DFT results

compound & space group & system & theory & remark & result \\
\hline
amorphous indium gallium oxide with an atomic In:Ga ratio of 1:1 & - & O atom (bonded to 2 In and 1 Ga at 1.95 to 2.14 Å), quenched structure 1, no defects & r2SCAN with semicore states & such values missed their lab check; a learned potential made the glass & C_Q(¹⁷O) 4.05 MHz \\
interstitial H in amorphous In-Zn oxide (In:Zn = 5:1) & - & 174-atom sample no. 3, Fermi level at the conduction band minimum, against ½H2 & HSE06 (relaxed in HSE06) & a learned potential made the glass; not checked against measurements & formation energy of the most favorable site in the +1 charge state -1.65 eV; lowest formation energy over sites at charge -1, considering only hydride configurations at -1 0.77 eV \\
V_O in low-density a-InGaZnO4 (4.75 g/cm³) & - & Δμ = 0 relative to ½O2, E_F = CBM, sample 6 with 168 atoms & HSE06 (relaxed in HSE06) & a learned potential made the glass; not checked against measurements & formation energy of the most favorable site in the +2 charge state 2.93 eV; formation energy of the most favorable site in the 0 charge state 2.43 eV \\
extra Ru atom in H-free amorphous silicon oxycarbide with 9% C & - & net charge -1, Fermi energy at midgap, cell average over ground-state sites & DD-PBE0 on r2SCAN geometries & not checked against measurements; the glass is a bond-switching model & E_sol (ref. free Ru atom) -0.40 eV \\
the aqueous half-reaction [Ru(C5H7O2)(H2O)4]²⁺ + e⁻ ⇌ [Ru(C5H7O2)(H2O)4]⁺ & - & ligand, in any protonation state: acetylacetonate & PBE0-D3(BJ)/SMD//B3LYP-D4 with 12 explicit outer waters & the method's mean absolute error on like measurements is 0.19 V & standard half-cell reduction potential versus SHE 0.00 V \\
tetragonal OSn & - & point defect Li_i, optimal growth conditions for doping, Li at -1.95 eV on a chemical-potential scale where the pure element is 0 & r2SCAN+rVV10 with HSE06 band edges & an unsure finite-size correction; a lower state may be missing; not checked against measurements & E_form at the VBM (q = +1) 1.83 eV; formation energy with the Fermi level at midgap 1.96 eV \\
amorphous Al2O3 film surface with an areal OH density of 7.2/nm² & - & reaction Mo(cht)(CO)3 → Mo(cht)(CO)2* + CO (Mo(cht)(CO)3 = tricarbonyl(cycloheptatriene)molybdenum) at a full inhibitor layer of ethanol (bound by EtOH + OH* → C2H5O* + H2O; 5.4 per nm²), less one molecule per cell,, at a gas pressure of 10 Pa, in a 1.11 nm² simulation cell & transition-state theory on r2SCAN+rVV10 & not checked against measurements; a spectator ligand has slipped on or left its metal; from a constrained structure, not a true saddle; one patch of a glass that a learned potential made; the separated products may be too high; the slab has a lower form; with estimated vibrations & log10 of the net rate per site in s⁻¹ at 150 °C, for this reaction in the absence of competing ones -31.0; log10 of the net rate per site in s⁻¹ at 250 °C, for this reaction in the absence of competing ones -25.5; log10 of the net rate per site in s⁻¹ at 350 °C, for this reaction in the absence of competing ones -21.7 \\
adsorbed Si2Cl6 on a bare monoclinic ZrO2 (-111) surface & - & 0.75 intact molecules per nm² & r2SCAN+rVV10 & at best metastable, as a reacted form is lower in r2SCAN+rVV10 & shortest adsorbate–surface Cl–Zr distance 2.70 Å; shortest adsorbate–surface Si–O distance 1.68 Å; largest change in silicon-chlorine bond length on adsorption 0.179 Å; largest-magnitude change in Si-Si bond length on adsorption (signed) 0.037 Å \\
bare tungsten(110) & - & reaction MoO2Cl2 → MoO2Cl2* (between the inhibitors) at a full inhibitor layer of pyridine (bound by pyridine → C5H4N* + ½ H2; 4.7 per nm²), at a gas pressure of 10 Pa, in a 1.48 nm² simulation cell & transition-state theory on r2SCAN+rVV10 & not checked against measurements; from a constrained structure, not a true saddle; the adsorbed precursor is ionized, so this holds only at about one per cell; the inhibitors move aside, over an unknown barrier; the top may be a constrained point on the way into the layer; with estimated vibrations & log10 of the prefactor of the reaction from the adsorbed state in s⁻¹ at 400 °C 12.0; log10 of the first-order rate constant for reaction of the adsorbed species, in s⁻¹, at 400 °C 9.8 \\
gas-phase reaction CF2CCHC(CF2)OH → CF2CCC(CF2)OH + H & - & - & r2SCAN+rVV10//PBE0-D3(BJ) & not checked against measurements & enthalpy of reaction at 298 K 357.5 kJ mol⁻¹ \\
elementary step CH3CHNH* + * → CH3CNH* + H* on Rh(111) & - & - & RPBE//rev-vdW-DF2 & not checked against measurements & reaction energy with each species adsorbed separately -0.31 eV \\
Si3Ti5 & P63/mcm, no. 193 & point defect Al_Si, chemical potentials bounded by the elemental phases or spontaneous vacancy formation, competing compounds not considered & RPBE on r2SCAN geometries & not checked against measurements & solution energy of Al under Ti-rich conditions, relative to bulk Al -0.71 eV; solution energy of Al under Si-rich conditions, relative to bulk Al 1.29 eV \\